Computed values

At the PBEsol level, CuAgGaAlTe4 (C2) shows a Cu2GaAlTe4–Ag2GaAlTe4 mixing energy (I-42m endmembers as reference) of 1.166 meV per atom.